Calculated properties

[GGA-PBE] Si4C3Ge in I-42m, neutral C vacancy (site 2 of 2), 32-atom cell: mean outward relaxation of the nearest neighbours around the defect = 0.007 Å, greatest distance moved by any host atom = 0.243 Å
[GGA-PBEsol] CaSb2, thin film exposing the (010) face, about 9 Å thick, with La for the outermost Ca: E_vac − EF = 3.7 eV